Simulation summary

Q: What does PET-OMAD-S (machine-learned potential) give for Ge3S4Se2 in P-3m1 (remark: doubtful: it includes the strain energy of another functional's geometry)?
A: The enthalpy of formation is -0.21 eV atom⁻¹.

Q: What does LDA give for In2Ga3Sb5 in R3m (remark: doubtful: it includes the strain energy of another functional's geometry)?
A: The enthalpy of formation is -0.08 eV atom⁻¹.

Task: estimate the rSCAN result for SnReSe4 in P2/m (remark: doubtful: it includes the strain energy of another functional's geometry).
Answer: enthalpy of formation -0.24 eV atom⁻¹

Q: What does PBE give for Nb2W3C2N3 in P-6m2?
A: The enthalpy of formation is -0.47 eV atom⁻¹.

Q: What does PBEsol give for monoclinic WO3 in P21/c?
A: The enthalpy of formation is -2.21 eV atom⁻¹.
In the lab, it shows a formation enthalpy of -2.184 eV/atom (single crystal, 298.15 K, bomb calorimetry).

Q: What does r2SCAN+rVV10+SOC give for ordered Zn0.5Hg0.5S in R-3m (remark: doubtful: it includes the strain energy of another functional's geometry)?
A: The enthalpy of formation is -0.41 eV atom⁻¹.

Q: What does PET-MAD-S 1.6 (machine-learned potential) give for Cd3S2Te in P-3m1?
A: The enthalpy of formation is -0.60 eV atom⁻¹.

Q: What does WC give for Al3P2As in P3m1?
A: The enthalpy of formation is -0.55 eV atom⁻¹.

Q: What does PBE give for NaReS4 in I41/amd?
A: The enthalpy of formation is -0.40 eV atom⁻¹.

Task: estimate the r2SCAN+rVV10 result for PtPdNiSi6 in Imm2 (remark: doubtful: it includes the strain energy of another functional's geometry).
Answer: enthalpy of formation -0.30 eV atom⁻¹

Task: estimate the PBE+U result for K9TiFe2F18 in P-3m1.
Answer: enthalpy of formation -3.06 eV atom⁻¹

Task: estimate the SCAN result for Pb4SeTe3 in C2/m (remark: doubtful: it includes the strain energy of another functional's geometry).
Answer: enthalpy of formation -0.45 eV atom⁻¹